PtHgIn (P3m1, trigonal), P3m1 ordered phase, 67% dissimilar pairs; PET-MAD-S 1.6 (machine-learned potential); elastic stiffness c44 14.53 GPa; polycrystalline Poisson's ratio ν (Hill average) 0.429; longitudinal wave speed cL in a polycrystal 2.967 km/s; vt (polycrystal) 1.043 km/s; θD^el 125.5 K
hexagonal lanthanum(III) chloride (P6₃/m, hexagonal), under biaxial strain of +3.6% in the (0001) plane; MACE-MPA-0 (machine-learned potential); strain energy 7.832 meV per atom; half-trace of the in-plane stress tensor (compression negative) 1.115 GPa
AlB₃N₄ (P6̄m2, hexagonal), pressure: 2 GPa; hybrid DFT (HSE06); calculated lowest direct band-gap energy E_dir 3.587 eV
Ga6P5As (P3m1), +6.75% shear strain between [0001] and [1-100]; WC; strain energy 11.55 meV per atom; shear stress 2.600 GPa